Calculated properties

olivine-type Cd2GeO4 [Pnma]; r²SCAN; density 6.24 g/cm³; energy above competing phases -33 meV/atom; cohesive energy 4.05 eV/atom [expt.: density = 6.4 g/cm³ (olivine, direct density measurement)]